Simulation summary

r2SCAN gives TaGeSb in No. 129 a shear modulus of 90 GPa and a Young's modulus of 221 GPa. r2SCAN+U gives Ni<sub>9</sub>O<sub>14</sub> in No. 2 a shear modulus of 75 GPa and a Young's modulus of 189 GPa.